HSE06 predicts that V substituting for In in L12 Pt3In [Pm-3m] (1 in 8) has an energy of substitution of -0.5 eV.
rVV10 gives substitutional tellurium on the sulfur site (Te$_{S}$) (site 2 of 2) in 4H-SnS$_2$ [P6$_3$mc] (on 1 of 16 sublattice sites) an energy of substitution of 1.0 eV.
HSE06 predicts that substitutional nickel on the platinum site (Ni$_{Pt}$) in PtTa$_4$ [I4/m] (on 1 of 5 sublattice sites) has an energy of substitution of 1.9 eV.
PBEsol gives substitutional nitrogen on the oxygen site (N$_{O}$) (next to 2 Nb) in Nb$_2$Ba$_3$NaO$_9$ [P-3m1] (on 1 of 18 sublattice sites) an energy of substitution of 4.6 eV.
WC gives substitutional chlorine on the selenium site (Cl$_{Se}$) (4-fold site) in SnSr$_2$Se$_4$ [Ama2] (on 1 of 16 sublattice sites) (remark: doubtful: it includes the strain energy of another functional's geometry) an energy of substitution of -0.7 eV.
r2SCAN predicts that substitutional antimony on the sulfur site (Sb$_{S}$) in Mg$_4$STe$_3$ [Pmn2$_1$] (on 1 of 4 sublattice sites) has an energy of substitution of 3.7 eV.
vdW-DF-cx gives substitutional indium on the silicon site (In$_{Si}$) (next to 3 Co and 1 Ni) in NiCoTaSi$_3$ [R3m] (on 1 of 12 sublattice sites) (remark: doubtful: it includes the strain energy of another functional's geometry) an energy of substitution of 2.2 eV.
PET-OMat-S (machine-learned potential) predicts that substitutional arsenic on the germanium site (As$_{Ge}$) (6-fold site) in Cu$_4$U$_3$Ge$_4$ [C2/m] (on 1 of 12 sublattice sites) has an energy of substitution of -0.1 eV.
optB86b-vdW predicts that Hf substituting for Nb in NbVF6 [Fm-3m] (1 in 4) (remark: not the ground state; doubtful: it includes the strain energy of another functional's geometry) has an energy of substitution of -4.1 eV.
optB86b-vdW predicts that substitutional zirconium on the lanthanum site (Zr$_{La}$) in AuLaS$_2$ [Pbcm] (on 1 of 8 sublattice sites) (remark: doubtful: it includes the strain energy of another functional's geometry) has an energy of substitution of 2.8 eV.
vdW-DF3-opt2 gives substitutional hafnium on the yttrium site (Hf$_{Y}$) in Cu$_2$Rh$_3$Y [P6/mmm] (on 1 of 6 sublattice sites) (remark: doubtful: it includes the strain energy of another functional's geometry) an energy of substitution of 1.5 eV.
optB88-vdW predicts that substitutional aluminum on the tungsten site (Al$_{W}$) (next to 6 Se) in W$_3$NbS$_2$Se$_6$ [Imm2] (on 1 of 6 sublattice sites) (remark: doubtful: it includes the strain energy of another functional's geometry) has an energy of substitution of 2.2 eV.
PET-OMat-S (machine-learned potential) predicts that substitutional germanium on the gallium site (Ge$_{Ga}$) in GaPdCoTi [I-4m2] (on 1 of 8 sublattice sites) has an energy of substitution of 0.1 eV.
PET-OMAD-S (machine-learned potential) predicts that substitutional thallium on the mercury site (Tl$_{Hg}$) (site 2 of 2) in SnHg$_2$SiAs$_4$ [I-4] (on 1 of 8 sublattice sites) has an energy of substitution of 0.3 eV.
mBEEF gives substitutional niobium on the zirconium site (Nb$_{Zr}$) in Zr$_2$Si [I4/mcm] (on 1 of 16 sublattice sites) (remark: doubtful: it includes the strain energy of another functional's geometry) an energy of substitution of 0.4 eV.
GAM predicts that substitutional titanium on the aluminum site (Ti$_{Al}$) in AlBiO$_3$ [P4mm] (on 1 of 8 sublattice sites) (remark: doubtful: it includes the strain energy of another functional's geometry) has an energy of substitution of 0.1 eV.
r2SCAN+SOC gives substitutional molybdenum on the niobium site (Mo$_{Nb}$) (site 3 of 6) in PtWNb$_{14}$ [Cmmm] (on 1 of 28 sublattice sites) (remark: doubtful: it includes the strain energy of another functional's geometry) an energy of substitution of -0.2 eV.
PBEsol gives substitutional calcium on the magnesium site (Ca$_{Mg}$) (next to 5 Mg, 8 Rh and 1 Sc) in Rh$_5$ScMg$_4$ [P4/mmm] (on 1 of 16 sublattice sites) an energy of substitution of 0.7 eV.
PBEsol gives substitutional sodium on the magnesium site (Na$_{Mg}$) in Mg$_3$N$_2$ [Ia-3] (on 1 of 24 sublattice sites) an energy of substitution of 3.2 eV.
PET-MAD-S 1.6 (machine-learned potential) gives substitutional arsenic on the germanium site (As$_{Ge}$) (site 2 of 3) in Ni$_3$CuY$_2$Ge$_4$ [P-4m2] (on 1 of 12 sublattice sites) an energy of substitution of -0.1 eV.
optB88-vdW gives substitutional silicon on the arsenic site (Si$_{As}$) in TaAs [I4$_1$md] (on 1 of 18 sublattice sites) (remark: doubtful: it includes the strain energy of another functional's geometry) an energy of substitution of 0.6 eV.
PBEsol gives substitutional zirconium on the tantalum site (Zr$_{Ta}$) (site 1 of 2) in Ta$_2$YLaO$_8$ [C2] (on 1 of 4 sublattice sites) an energy of substitution of 1.2 eV.
PBEsol predicts that substitutional silicon on the phosphorus site (Si$_{P}$) (site 3 of 6) in Ga$_4$In$_3$P$_6$As [Imm2] (on 1 of 12 sublattice sites) has an energy of substitution of 1.6 eV.
PET-MAD-S 1.6 (machine-learned potential) gives substitutional calcium on the strontium site (Ca$_{Sr}$) (16-fold site) in Ag$_{11}$Sr$_3$ [C2/m] (on 1 of 6 sublattice sites) an energy of substitution of 0.1 eV.